DFT results

Task: estimate the r2SCAN result for La3IrPd2 (Cmmm).
Answer: mean atoms-in-molecules (AIM) basin volume for La 21.4 Å^3, mean atoms-in-molecules (AIM) basin volume for Ir 28.2 Å^3 and mean atoms-in-molecules (AIM) basin volume for Pd 26.1 Å^3

Q: What does r2SCAN give for hexagonal AlMn₄SiC₂ (No. 187)?
A: The mean atoms-in-molecules (AIM) basin volume for Mn is 10.1 Å^3, the mean atoms-in-molecules (AIM) basin volume for Al is 13.3 Å^3, the mean atoms-in-molecules (AIM) basin volume for Si is 15.0 Å^3 and the mean atoms-in-molecules (AIM) basin volume for C is 9.0 Å^3.